We ran MACE-MPA-0 (machine-learned potential) on ordered Hf0.25Zr0.25Ti0.5O2 (Imm2, no. 44) (+0.8% biaxial strain parallel to (001)) and found that its mean atomic volume is 12.0 A^3/atom.
We ran GFN1-xTB (tight binding) on wurtzite Si0.5Ge0.5 (ε_[1-100] = -0.75%, uniaxial) and found that its energy relative to the unstrained structure is 0.448 meV atom⁻¹ and its σ_uniaxial (tensile > 0) is -0.826 GPa.
When Cd5ZnP2BiAs (Amm2, no. 38) is calculated with DFT (PBE), the DOS near EF (about ±0.2 eV) is 0.106 states/eV per atom.
We ran DFT (PBE) on Mg2HfSiO6 (R3, no. 146) (ε_[0001] = +2.4%, uniaxial) and found that its energy relative to the unstrained structure is 3.707 meV atom⁻¹ and its σ_uniaxial (tensile > 0) is 5.081 GPa.